Simulation summary

At the CAM-B3LYP level, wurtzite-stannite copper cadmium germanium sulfide ((010) in-plane biaxial strain of +1%, no out-of-plane cell relaxation) shows a calculated minimum direct band gap of 4.487 eV. In the lab, unstrained Cu2CdGeS4 (orthorhombic, Pmn21) shows a band gap of 2.05 eV.

According to hybrid DFT (HSE06), CuBiTe (space group C2/c) (in the AuBiTe lattice) has a calculated minimum direct band gap of 0.652 eV.

According to HSE06+D3(BJ), C4H5N3Se5 (space group P-1) has a calculated minimum direct band gap of 1.827 eV.

According to LDA+U, vacancy-ordered double perovskite cesium zirconium iodide (in the Cs2UI6 lattice) has a calculated minimum direct band gap of 1.696 eV.